Calculations on rupture of the silicon–oxygen bond of the low-k organosilicate model compound Si(CH3)2F-OSiH3 by the F⁻ anion in an aqueous medium (associative pathway, 3 additional explicit waters, etchant concentration 1 mol/L) with ωB97M-V/SMD//B3LYP-D4 (remark: this method missed its lab check) yield a Gibbs energy of activation at 25 °C taken as the largest increase from the reactants or any preceding minimum of 72.0 kJ mol⁻¹, a log10 k (Eyring, per bond, k in s⁻¹, 25 °C, 1 M etchant) of 0.2 and a base-10 logarithm of the second-order rate constant per bond in L/(mol·s) from the Eyring equation at 25 °C and infinite dilution of 0.2. Calculations on the hydrolytic cleavage in water of the germanium–hydrogen bond of germanium modeled as a Ge(GeH3)3–H cluster (direct pathway with no adduct intermediate, in pure water, 3 extra water molecules treated explicitly) with r²SCAN-D4/SMD//B3LYP-D4 (remark: this method missed its lab check; ωB97M-V's barriers for Ge and SiGe are far above those from measured etch rates) yield a Gibbs energy of activation at 25 °C taken as the largest increase from the reactants or any preceding minimum of 177.2 kJ mol⁻¹ and a per-bond log10 TST rate (rate in s⁻¹) in water alone at T = 25 °C of -18.3.